compound	space group	system	functional	remark	result
beta-Ga2O3	C2/m	Zn on Ga's site next to Zn on Ga's site, charge -1, spin 1/2, on the Ga site with 4 O at a mean 1.84 Å and the Ga site with 4 O at a mean 1.84 Å, about Cs symmetry	PBEsol on HSE06 geometries	-	total net spin on gallium atoms -0.01 electrons; total net spin on oxygen atoms 0.97 electrons; total net spin on zinc atoms 0.04 electrons
rutile GeO2	P42/mnm	Ga on Ge's site, charge 0, spin 1/2, about Cs symmetry	PBEsol on HSE06 geometries	-	total net spin on gallium atoms 0.00 electrons; total net spin on germanium atoms -0.03 electrons; total net spin on oxygen atoms 1.04 electrons
wurtzite gallium(III) nitride	P6₃mc, hexagonal	platinum substitutional on gallium, charge +1, spin 1, about Cs symmetry	DD-PBE0 on HSE06 geometries	the ground state is unsure	total net spin on gallium atoms 0.08 electrons; total net spin on nitrogen atoms 1.03 electrons; total net spin on platinum atoms 0.90 electrons
monoclinic zirconium oxide	P2₁/c, monoclinic	gallium substitutional on zirconium adjacent to a nitrogen substitutional on oxygen, charge +3, spin 1/2, on the O site with 3 Zr at a mean 2.09 Å, about C1 symmetry	DD-PBE0 on HSE06 geometries	-	total net spin on gallium atoms 0.02 electrons; total net spin on nitrogen atoms 0.53 electrons; total net spin on oxygen atoms 0.42 electrons; total net spin on zirconium atoms 0.04 electrons
zincblende SiGe	-	gallium substitutional on silicon adjacent to a gallium substitutional on silicon, an ordered alloy, charge -1, spin 1/2, about C2v symmetry	r²SCAN on HSE06 geometries	the cell is far too small for this state	total net spin on gallium atoms 0.08 electrons; total net spin on germanium atoms 0.56 electrons; total net spin on silicon atoms 0.36 electrons
MgO	Fm-3m	Ga on Mg's site next to a vacancy of Mg, charge +2, spin 3/2, about C2v symmetry	DD-PBE0 on HSE06 geometries	-	total net spin on gallium atoms 0.00 electrons; total net spin on magnesium atoms -0.05 electrons; total net spin on oxygen atoms 3.05 electrons
hafnium zirconate	Pc, monoclinic	gallium substitutional on hafnium adjacent to an yttrium substitutional on zirconium, polar orthorhombic phase, Hf and Zr in alternate (001) planes, charge -1, spin 1/2, about C1 symmetry	DD-PBE0 on HSE06 geometries	this charge is never the stable one	total net spin on gallium atoms -0.01 electrons; total net spin on hafnium atoms -0.01 electrons; total net spin on oxygen atoms 1.03 electrons; total net spin on yttrium atoms 0.00 electrons; total net spin on zirconium atoms -0.01 electrons